| formula | symmetry | case | functional | remark | result |
|---|---|---|---|---|---|
| extra H atom at an interstitial site near the amorphous HfO2/amorphous Al2O3 interface | - | 0.3 Å from interface 2 in a-Al2O3, bonded to 1 O for q = +1 and to 2 Hf for q = -1 | HISS | one site in one model; not converged with the cell's size; its depth differs with its charge; the same calculation in HSE06 missed its lab check | transition level above valence band of amorphous HfO2 (+1/-1) 3.80 eV |
| interstitial H in amorphous In-Ga-Zn oxide (In:Ga:Zn = 2:3:1) | - | mean over O sites bonded to 3 In + 1 Ga | r²SCAN | a learned potential made the glass; not checked against measurements | energy relative to the average O site (charge +1) 0.27 eV |
| wurtzite GaN containing 33.3 at.% scandium relative to total cations | - | ε = -1% (biaxial), (0001) film, Ga32Sc16N48 SQS supercell, collective wurtzite-to-wurtzite inversion via the layered-hexagonal geometry | LDA | not checked against measurements | switching barrier 372.1 meV per formula unit; energy of the reversed state relative to the start, with the dopants left in place 0.6 meV per formula unit |
| hydroxylated (101) face of α-cristobalite SiO2 with 4.9 OH nm⁻² present as single silanols | - | band of the skeletal bend at Hf bonded to three N and two O (mixed with the skeletal bend at N bonded to two C and Hf; torsion of CH3 bonded to N; one mode per cell) at the reacting site after the step O-H* + Hf(NEtMe)4 → O-Hf(NEtMe)3* + HNEtMe, cell area 1.6 nm² | r2SCAN+rVV10 | such values missed their lab check in r2SCAN+rVV10; the product may have lower forms; less sure, as it couples to atoms that were held | harmonic wavenumber 317 cm-1 |
| F on O's site in amorphous In-Zn oxide (In:Zn = 1:2) | - | at an O site originally bonded to Zn at 1.88 Å, Zn at 1.92 Å, Zn at 1.94 Å, Zn at 2.12 Å, Fermi level at the conduction band minimum, against ½F2 and ½O2 | HISS | a learned potential made the glass; not checked against measurements; one site in one model | formation energy (charge +1) -1.04 eV; formation energy (charge -1) 1.05 eV |
| O-loss channel forming PBr2⁻ in DEA to gaseous POBr2 | - | - | PBE0-D3(BJ)//ωB97X-D3(BJ) | not checked against measurements | thermochemical threshold energy at 0 K 3.09 eV |
| BHCl2/Mo(110) | - | - | rev-vdW-DF2 | this method missed its lab check | adsorption energy (negative if bound) -2.41 eV; formation energy (against HCl(g), BH3(g) and H2(g)) -4.19 eV |
| bare Cu(111) surface | - | Cl atom (bonded to 3 Cu of the surface; one of 2 alike) of reacted CCl4 (split into CCl2 (on Cu) and 2 × Cl (on Cu)), surface coverage 1.14 nm⁻² | r2SCAN ΔSCF on r2SCAN+rVV10 geometries | its lab check passed, but had no case like this; other products may be lower | core-level Cl 2p3/2 binding energy (from the Fermi level, calibrated to one measured line) 198.32 eV |
| single Rh atom on freestanding pristine monolayer GaS | - | - | RPBE on r2SCAN+rVV10 geometries | the same calculation in r2SCAN+rVV10 missed its lab check | binding energy (at its deepest site, against the free atom, positive if bound) 3.88 eV |
| Si(100)-(2×1), with one H on each dimer atom | - | reaction Si-H* + aniline → Si-NHPh* + H2, 1.18 nm² cell, gas at 10 Pa | transition-state theory on ωB97M-V//r2SCAN+rVV10 | r2SCAN+rVV10 missed its lab check on sticking probabilities; a lower path may exist; with estimated vibrations | log10 of the net rate per site in s⁻¹, ignoring competing reactions (150 °C) -17.0; log10 of the net rate per site in s⁻¹, ignoring competing reactions (250 °C) -13.9; log10 of the net rate per site in s⁻¹, ignoring competing reactions (350 °C) -11.8; log10 of the net rate per site in s⁻¹, ignoring competing reactions (450 °C) -10.3 |
| α-alumina | R-3c | substitutional arsenic on the oxygen site, charge 0, spin 1/2, about C2 symmetry, nucleus: Al with 5 O at 1.78 to 2.18 Å, 2.28 Å from the atom with the most spin, mean of 2 alike | PBEsol on HSE06 geometries | - | quadrupole coupling eQVzz/h of ²⁷Al -12.6 MHz; net spin on the atom (in its Voronoi cell) 0.045 electrons |
| one N atom replacing one O atom in amorphous In-Zn oxide (In:Zn atomic ratio 1:1) | - | O site whose first coordination shell was Zn at 1.93, 1.95 and 2.18 Å plus In at 2.05 Å | r²SCAN | a learned potential made the glass; not checked against measurements, and a related check on crystals missed; a single hole may be bound too weakly; one site in one model; in a larger cell the conduction band may take its electrons | transition level below conduction band (0/-1) 0.12 eV; transition level above valence band (0/-1) 0.77 eV |